{"compound": "MgCdSi2As4", "space_group": "No. 82", "system": "uniaxial strain ε = -1.2% along [110]", "method": "r2SCAN", "remark": "without LO-TO splitting", "highest Γ-point phonon frequency [cm^-1]": 392}
{"compound": "Ti6GaC", "space_group": "No. 148", "method": "MACE-MPA-0 (machine-learned potential)", "remark": "without LO-TO splitting", "highest Γ-point phonon frequency [cm^-1]": 568}
{"compound": "ScAsTe", "space_group": "No. 129", "method": "PBEsol", "remark": "without LO-TO splitting", "highest Γ-point phonon frequency [cm^-1]": 232}
{"compound": "NbHfS4", "space_group": "No. 187", "method": "LDA", "remark": "without LO-TO splitting", "highest Γ-point phonon frequency [cm^-1]": 391}
{"compound": "Ti3AlC", "space_group": "No. 221", "method": "PET-OMAD-S (machine-learned potential)", "remark": "without LO-TO splitting", "highest Γ-point phonon frequency [cm^-1]": 711}
{"compound": "NbZn2Si", "space_group": "No. 123", "method": "PBEsol", "remark": "without LO-TO splitting", "highest Γ-point phonon frequency [cm^-1]": 316}
{"compound": "BaSr3Ni4Si4", "space_group": "I4mm", "system": "+2.25% biaxial strain in the (100) plane, other dimensions held", "method": "PET-OMAD-S (machine-learned potential)", "remark": "without LO-TO splitting", "highest Γ-point phonon frequency [cm^-1]": 356}
{"compound": "Fe2CoGe", "space_group": "P4/mmm", "method": "BEEF-vdW", "remark": "without LO-TO splitting", "highest Γ-point phonon frequency [cm^-1]": 282}
{"compound": "C3BrN", "space_group": "No. 11", "system": "constrained to the C3ClN lattice", "method": "HSE06+D3", "remark": "without LO-TO splitting", "highest Γ-point phonon frequency [cm^-1]": 2395}
{"compound": "Ti5Ga", "space_group": "No. 65", "method": "HISS", "remark": "without LO-TO splitting", "highest Γ-point phonon frequency [cm^-1]": 285}
{"compound": "RhCu", "space_group": "No. 129", "method": "PET-OMAD-S (machine-learned potential)", "remark": "without LO-TO splitting", "highest Γ-point phonon frequency [cm^-1]": 252}
{"compound": "Zr3S2Se3Te", "space_group": "No. 156", "method": "r²SCAN+rVV10", "remark": "without LO-TO splitting", "highest Γ-point phonon frequency [cm^-1]": 312}